[SevenNet-l3i5 (machine-learned potential)] TiCuGeSi in P4/nmm: elastic constant C44 = 70.20 GPa, polycrystalline Poisson's ratio ν (Hill average) = 0.309, v_L (polycrystal) = 5.829 km/s, transverse elastic wave velocity in the polycrystal = 3.064 km/s, θ_D^el = 417.7 K
[SevenNet-0 (machine-learned potential)] Al4BSb5 in R3m: elastic constant C44 = 14.18 GPa, polycrystalline Poisson's ratio ν (Hill average) = 0.353, empirical-model Hv = 2.482 GPa, v_L (polycrystal) = 4.069 km/s, transverse elastic wave velocity in the polycrystal = 1.937 km/s, θ_D^el = 214.7 K